[transition-state theory on rev-vdW-DF2//r2SCAN+rVV10] (111)-oriented silicon in which every top surface atom carries one H atom, etch step (*Si)SiH2(OH) + H2O(g) → *SiH + SiH2(OH)2(g) (H2O breaking the last Si-Si back bond), 1.15 nm² surface cell (remark: r2SCAN+rVV10 missed its lab check on barriers): log10 reaction rate (s⁻¹ per free site, from gas, 1 Torr, 25 °C) = -14.9, log10 reaction rate (s⁻¹ per free site, from gas, 1 Torr, 250 °C) = -7.5, log10 reaction rate (s⁻¹ per free site, from gas, 1 Torr, 600 °C) = -3.5, decadic logarithm of the barrier-crossing rate constant in s⁻¹ from the adsorbed state at 25 °C = -10.8, decadic logarithm of the barrier-crossing rate constant in s⁻¹ from the adsorbed state at 250 °C = -1.3, decadic logarithm of the barrier-crossing rate constant in s⁻¹ from the adsorbed state at 600 °C = 3.7
[transition-state theory on HSE06-D3(BJ)//r2SCAN+rVV10] Si(001)-(2×1) with all other surface sites capped by H, reaction PH3(g) → PH2* + H* (dissociative adsorption; PH2 goes to the Si atom and H to the Ge atom) at the two atoms of one dimer (bare Si and bare Ge), 2.36 nm² surface cell (remark: r2SCAN+rVV10 missed its lab check on barriers): base-10 logarithm of the per-site rate (s⁻¹, per free site) of barrier crossing from the gas at 1 Torr and 800 °C = 4.5, base-10 logarithm of the per-site rate (s⁻¹, per free site) of barrier crossing from the gas at 1 Torr and 1000 °C = 4.2, log k (base 10, s⁻¹) referenced to the adsorbed state, T = 400 °C = 7.1, log k (base 10, s⁻¹) referenced to the adsorbed state, T = 600 °C = 8.3, log k (base 10, s⁻¹) referenced to the adsorbed state, T = 800 °C = 9.1, log k (base 10, s⁻¹) referenced to the adsorbed state, T = 1000 °C = 9.6
[transition-state theory on HSE06-D3(BJ)//r2SCAN+rVV10 with a ωB97M-V cluster correction] 4H-SiC(0001) with one OH bonded to every surface silicon atom, etch step (*C)3Si(OH) + HCl(g) → (*C)3SiCl + H2O(g) (HCl replacing OH), 0.98 nm² surface cell (remark: r2SCAN+rVV10 missed its lab check on barriers; on the hexagonally stacked one of this polytype's two terraces; the saddle may be that of another motion): log10 reaction rate (s⁻¹ per free site, from gas, 1 Torr, 25 °C) = -40.8, log10 reaction rate (s⁻¹ per free site, from gas, 1 Torr, 250 °C) = -22.1, log10 reaction rate (s⁻¹ per free site, from gas, 1 Torr, 600 °C) = -12.0, decadic logarithm of the barrier-crossing rate constant in s⁻¹ from the adsorbed state at 25 °C = -35.1, decadic logarithm of the barrier-crossing rate constant in s⁻¹ from the adsorbed state at 250 °C = -14.7
[transition-state theory on r2SCAN+rVV10] SiO2(101) surface (α-cristobalite) bearing 4.9 OH/nm² as single silanols, reaction O-MoCl4* + MeOH → O-MoCl3(OMe)* + HCl (co-reactant's ligand exchange; following O-H* + MoCl5 → O-MoCl4* + HCl; the grafted Mo is bonded to one O of the surface), 1.63 nm² surface cell (remark: this method missed its lab check on barriers; the products lie above the transition state; the saddle may be that of another motion): base-10 logarithm of the per-site rate (s⁻¹, per free site) of barrier crossing from the gas at 1 Torr and 300 °C = 4.5, base-10 logarithm of the per-site rate (s⁻¹, per free site) of barrier crossing from the gas at 1 Torr and 400 °C = 3.8, log k (base 10, s⁻¹) referenced to the adsorbed state, T = 100 °C = 4.0, log k (base 10, s⁻¹) referenced to the adsorbed state, T = 200 °C = 5.8, log k (base 10, s⁻¹) referenced to the adsorbed state, T = 300 °C = 6.9, log k (base 10, s⁻¹) referenced to the adsorbed state, T = 400 °C = 7.8